amorphous phase of InGaZnO4 (3 K/ps quench), O atom (bonded to 1 In and 2 Ga; 3.15 Å from the defect) at an O vacancy holding one H (charge +1; as H on metal; the missing O was bonded to 2 Ga and 1 Zn; nearest metals Ga at 1.7 Å, Zn at 1.8 Å, Ga at 2.1 Å, Zn at 3.6 Å and In at 3.6 Å) by HSE06 on r2SCAN geometries (remark: such values missed their lab check; a learned potential made the glass; includes a lasting rearrangement of the glass) → ¹⁷O quadrupolar coupling constant C_Q 5.02 MHz